A free-standing 1.24 nm thick (111) film of Cu (Fm-3m) (6 atomic layers, with 9 F atoms/nm² adsorbed in an ordered layer on the top face, 300 K, current along [1-21]) was studied in r²SCAN (remark: not checked against measurements), where its ballistic Landauer conductance per width equals 15.5 G₀/nm, its ballistic conductance per unit cross-sectional area equals 0.967 ×10¹⁵ S/m², its conductance per unit cross section relative to bulk in the ballistic limit equals 0.857, its fraction of bulk conductivity at the same constant scattering time equals 0.709 and its fraction of the adsorbate-free film's ballistic conductance along the same lattice direction equals 0.857.